DFT results

DFT (r2SCAN) gives barium bismuth tin oxide (Ba₃BiSnO₄) (P4mm) a mean atomic volume of 21.6 Å³ per atom.

r2SCAN+U gives FeMnCu₂Y₄O₁₀ (Pm) a spin-spiral energy gain over the lowest collinear state of 1.7 meV per magnetic atom, a spin-spiral twist rate q of 376 ° per nm, a spin-spiral wavelength λ of 10 Å and a spin-spiral turn angle between the closest neighbors that turn, measured from collinear alignment of 66 degrees.

DFT (r2SCAN) gives Ti₂C (dititanium carbide) (Pn3̄m) a bulk elastic modulus of 135 GPa.

r2SCANh predicts that Li₂PoS₃ (C2/c) has a total magnetic moment per atom of 0.00 μB per atom.

DFT (r2SCAN) gives manganese bismuth antimonide (Mn₂BiSb) (Pnma) a modulus of rigidity (G) of 29 GPa and an E-modulus of 73 GPa.

r2SCAN+rVV10 predicts that titanium manganese nickel germanide (Ti₂MnNiGe₂) (Pmn2₁) has a largest atom-resolved magnetic moment of 3.03 Bohr magnetons, a magnetic polarization J of 0.00 T, a magnitude of the spin polarisation P at the Fermi energy of 0.00 % and an energy by which FM order is favored over the best competing order of -33 meV per magnetic atom.

DFT (r2SCAN) predicts that Mn₂CaGeN₄ (Cmcm) has a total magnetic moment per atom of 0.00 μB per atom.

r2SCAN+rVV10 gives vanadium antimonide (V₃Sb₄) (C2/m) a largest atom-resolved magnetic moment of 2.33 Bohr magnetons, a magnetic polarization J of 0.04 T, a magnitude of the spin polarisation P at the Fermi energy of 0.00 % and an energy by which FM order is favored over the best competing order of -199.9 meV per magnetic atom.

r2SCAN+rVV10 predicts that Mn₂Te₂Se (Cmcm) (remark: the magnetic order is undecided) has a largest atom-resolved magnetic moment of 3.98 Bohr magnetons, a magnetic polarization J of 0.00 T and a magnitude of the spin polarisation P at the Fermi energy of 0.00 %.

DFT (r2SCAN) predicts that titanium iron aluminum carbide (Ti₅Fe₂AlC₅) (P4/mmm) has a bulk elastic modulus of 211 GPa.

r2SCAN+rVV10 gives Si₂Sb₂Te (P2₁/m) a mean atomic volume of 29.5 Å³ per atom.

DFT (r2SCAN) predicts that potassium titanium selenide (K₂Ti₅Se₈) (P2/m) has a formation energy from the elements of -1.38 eV per atom.

r2SCAN+DMFT at 600 K with a fixed double counting, paramagnetic predicts that zirconium iron silicide (ZrFe₂Si₂) (I4/mmm) (double counting: fixed, bands: r2scan, kelvin: 600) has an Eg (DMFT, paramagnetic) of 0.0 eV, a maximum single-axis long-lived local moment of the paramagnetic phase from DMFT of 1.14 Bohr magnetons and a largest instantaneous local magnetic moment along one axis from DMFT of 1.98 Bohr magnetons.

r2SCAN+U predicts that ScFe₂O₂F₅ (P2₁/c) has a mean atomic volume of 12.2 Å³ per atom.

r2SCAN+rVV10 gives CuCsPoTe₃ (P2₁2₁2₁) a density ρ of 6.20 g/cc, a ΔE vs. competing phases of 42 meV per atom and a cohesive energy Ec of 2.87 eV per atom.

DFT (r2SCAN) gives tantalum vanadium nitride (Ta₂VN₅) (Pnma) a density ρ of 9.07 g/cc, a ΔE vs. competing phases of 209 meV per atom and a cohesive energy Ec of 6.55 eV per atom.

r2SCAN+rVV10 predicts that SnTlPm₃Sr₃N₂ (R3̄m) has a bulk elastic modulus of 65 GPa.

rev-vdW-DF2 predicts that lutetium palladium sulfide (Lu₂Pd₃S₆) (Im3̄m) has a formation energy from the elements of -1.09 eV per atom.

r2SCAN+rVV10 predicts that copper cobalt gold selenide (CuCoAuSe₃) (Pca2₁) has a density ρ of 8.85 g/cc, a ΔE vs. competing phases of 55 meV per atom, a cohesive energy Ec of 3.71 eV per atom and a total density of states (TDOS) at EF of 0.31 per eV per atom.

DFT (r2SCAN) gives aluminum tin fluoride (Al₃Sn₂F₁₇) (C2/m) a mean atomic volume of 11.6 Å³ per atom.

DFT (r2SCAN) gives platinum molybdenum oxide (Pt₂MoO₇) (C2) a density ρ of 9.04 g/cc, a ΔE vs. competing phases of 80 meV per atom and a cohesive energy Ec of 4.78 eV per atom.

hybrid DFT (HSE06) predicts that hafnium molybdenum oxide (Hf₂MoO₅) (P1̄) has a calculated energy band gap of 2.49 eV.

r2SCAN+rVV10 gives Li₂C₂O₄·6H₂O (P1̄) a mean atomic volume of 8.0 Å³ per atom.

DFT-PBEsol predicts that cobalt aluminum silicide (Co₅AlSi₂) (P4/mmm) (remark: the magnetic order is undecided) has a total magnetic moment per atom of 0.39 μB per atom.

DFT (r2SCAN) gives the Pd-Cu-Au compound Pd₆Cu₂Au (P4₂/mnm) a bulk elastic modulus of 177 GPa.

DFT (r2SCAN) predicts that gallium titanium oxide (Ga₅TiO₄) (P6₃/mmc) (remark: the magnetic order is undecided) has a total magnetic moment per atom of 0.00 μB per atom.

DFT (r2SCAN) gives strontium silver niobium oxide (SrAgNbO₄) (Cccm) a formation energy from the elements of -2.50 eV per atom.

r2SCAN+rVV10 gives In2SbTe2 (Cm) a formation energy from the elements of -0.32 eV per atom.

r2SCAN+rVV10 predicts that sodium mercury antimonide (NaHgSb) (F4̄3m) has a density ρ of 7.24 g/cc, a ΔE vs. competing phases of 24 meV per atom, a cohesive energy Ec of 1.87 eV per atom and a total density of states (TDOS) at EF of 0.05 per eV per atom.

r2SCAN+rVV10 predicts that ordered Cr₂Se₀.₅S₂.₅ (P1) has a mean atomic volume of 17.4 Å³ per atom.

DFT (r2SCAN) gives the (130) surface of strontium copper oxide (Sr₂Cu₂O₅) (Pbam) a γ_surf of 1.02 J m⁻².

r2SCAN+rVV10 predicts that SbO₅As (P2₁2₁2₁) (NM calculation) has a formation energy from the elements of -1.43 eV per atom.